First-principles data

Compound & System & Functional & Remark & Result \\
\hline
amorphous InGaZnO4 (cooled at 3 K/ps) & O atom (bonded to 1 In and 2 Ga; 3.15 Å from the defect) at an O vacancy holding one H (charge +1; as H on metal; the missing O was bonded to 2 Ga and 1 Zn; nearest metals Ga at 1.7 Å, Zn at 1.8 Å, Ga at 2.1 Å, Zn at 3.6 Å and In at 3.6 Å) & LAK on r2SCAN geometries & such values missed their lab check; a learned potential made the glass; includes a lasting rearrangement of the glass & ¹⁷O quadrupolar coupling constant C_Q 4.50 MHz \\
one Ag atom on free-standing pristine monolayer h-BN, at 6% biaxial tension & - & r2SCAN+rVV10 & this method missed its lab check & E_sheet + E_free atom − E_sheet+atom at the most stable site 0.34 eV; transition-state energy for penetration relative to the free atom 5.69 eV; ΔE at the most stable site vs. bulk Ag 2.83 eV; saddle-point energy for Ag permeation through the sheet, relative to bulk Ag 8.86 eV \\
Zr at the coincidence interface of Cu(111) with Si-terminated 3C-SiC(111) & substituting on the most compressed Cu site, one solute atom per 0.72 nm², matched at 13:9 surface cells, rotated by 13.9°, SiC strained by -1.4% and -1.4% & r²SCAN & not checked against measurements; an idealized interface, with no sites tried inside the SiC & energy change on moving the solute from a substitutional site in bulk Cu to the segregation site -0.06 eV \\
layered hexagonal (held flat) GaN with In on 33.3% of the cation sites & clamped to the wurtzite phase's (0001) plane at -1% biaxial strain, one quasi-random Ga32In16N48 cell & r2SCAN+rVV10 & - & mean Ga charge state from Bader partitioning, positive for electron loss 1.66 e; mean In charge state from Bader partitioning, positive for electron loss 1.62 e; mean N charge state from Bader partitioning, positive for electron loss -1.65 e \\
an isolated pair of neutral Cr and Ba atoms & lowest electronic state found, head-on collision, by centre-of-mass energy & scalar-relativistic ωB97M-V & not checked against measurements & apsis of the collision at 1000 eV 0.617 Å; apsis of the collision at 3000 eV 0.4419 Å \\
bare Mo(110) surface & recoil ejection of Mo from the surface, Mo PKA (outermost, 10 Mo–Mo bonds to the surface), E_PKA = 8.041 eV at 0° to the outward normal, 0.84 nm² cell, 0 K, 1 trajectory & r2SCAN molecular dynamics & - & potential energy gain after 138.38 fs 6.85 eV; potential energy gain after 174.38 fs 7.01 eV; potential energy gain after 216.38 fs 7.23 eV \\
baddeleyite-type hafnia & Sr_Hf center, spin state with total moment 2 μB for defect charge +2 and 1 μB for defect charge +1, metastable form of the defect at charge +2 & r²SCAN & one charge would lose its carrier to a band; depends on the cell's size; such values missed their lab check & structural relaxation energy of the q = +2 state from the atomic positions of the q = +1 state 0.32 eV; Huang–Rhys factor in charge state +2, starting from the geometry of charge state +1 4.9; effective phonon energy at charge +2, +2/+1 configuration coordinate 24 meV; structural relaxation energy of the q = +1 state from the atomic positions of the q = +2 state 0.34 eV; Huang–Rhys factor in charge state +1, starting from the geometry of charge state +2 5.4; effective phonon energy at charge +1, +2/+1 configuration coordinate 29 meV \\
indium gallium oxide (amorphous, 2 In per 1 Ga) & O atom (bonded to 3 Ga; to 1 In and 2 Ga without the defect; 3.23 Å from the defect) at interstitial H (charge +1; as a hydroxyl; nearest metals Ga at 2.3 Å, Ga at 2.5 Å, In at 2.7 Å, In at 3.1 Å and In at 3.3 Å) & r²SCAN & such values missed their lab check; a learned potential made the glass; includes a lasting rearrangement of the glass & ¹⁷O quadrupolar coupling constant C_Q 5.49 MHz; electric-field-gradient (EFG) asymmetry η 0.34 \\
non-crystalline Al₂O₃ carrying 7.2 OH per nm² of surface & C atom (in C12H31N4W; bonded to 3 H and N; 0.6 Å above the adsorbate-free surface's top heavy atom; one of 3 alike) of reacted W(NtBu)2(NMe2)2 (turned into C12H31N4W (with H from the slab, on O)), at a coverage of 0.45/nm² & HSE06 ΔSCF on r2SCAN+rVV10 geometries & not checked against measurements; one small patch, and a learned potential made the glass; the surface is metastable, as it has a lower form; other products may be lower & core-level C 1s binding-energy shift (relative to C bonded to 3 H and N in gaseous W(NtBu)2(NMe2)2) -0.26 eV \\
w-GaN:Sc with Sc at 41.7% of cation sites, filling adjacent (0001) cation layers successively & variable-cell relaxation to zero stress, Ga₂₈Sc₂₀N₄₈ supercell, single-domain state & HSE06 & not checked against measurements & e33 1.08 C/m²; e31 -0.36 C/m²; e15 -0.31 C/m²; e31,f -0.83 C/m² \\
wurtzite ZnO containing 33.3 at.% magnesium relative to total cations & fully relaxed, one Zn₃₂Mg₁₆O₄₈ SQS, uniform switching through the layered hexagonal (P6_3/mmc) structure & r2SCAN+rVV10 & this method missed its lab check; real films switch at far lower fields & intrinsic coercive field from the maximum slope of the switching path, forward 12.1 MV/cm; Ec (intrinsic, max. path slope, backward) 12.1 MV/cm \\
a-Y₂O₃ & reaction Y-O + H2O → Y-OH + H-O of one molecule with one Y-O bond, at one 2.27 Å bond picked for a low product and as typical, with the attacked Y bonded to 7 O, and the leaving O to 4 Y at angles of 93°, 123° and 133° to the bond & PBE0-D3(BJ) on r2SCAN+rVV10 geometries & a learned potential made the glass; the attacked bond doesn't fully break & theoretical Eg (Γ point, TS) 5.91 eV; theoretical HOMO–LUMO gap of the product cell at Γ 6.00 eV \\
gas-phase dissociative electron attachment e⁻ + Te(OH)(OMe) → Te(OMe) + OH⁻ & - & CCSD(T)//ωB97X-D3(BJ) & not checked against measurements & 0 K thermochemical threshold energy 1.13 eV \\
RuO₄/O-terminated TiN(111), O filling the next N layer, one in three O bearing H & non-dissociative adsorption, θ = 1.08 nm⁻² & vdW-DF2 & not checked against measurements; partly dissociated, with a bond stretched by over 18%; an idealized termination; a bond of the surface opens & adsorbate binding energy Eb (more negative = stronger binding) -4.83 eV \\
GaAs (F-43m) with S replacing 1.56% of the As atoms (3.4×10²⁰ cm⁻³) & neutral dopants in a periodic supercell, undoped r2SCAN lattice parameters, without SOC & LAK on r2SCAN geometries & the same calculation in HSE06 missed its lab check; the sampled k-points may miss some valleys & upward shift of the absorption onset energy (pristine host, same electron density, uniform neutralising background) 0.520 eV; optical effective mass for the same electron doping modelled by a uniform neutralising background instead of dopants 0.190 m_e; unscreened ħω_p (undoped host, same electron count, jellium background) 1.58 eV \\
wurtzite AlN with Zr on 6.25% of the cation sites and compensating vacancies on 2.08% of the cation sites & (0001) film at -3% biaxial strain, one quasi-random Al44Zr3N48 cell & r2SCAN+rVV10 & not checked against measurements & a 3.055 Å; c 5.060 Å \\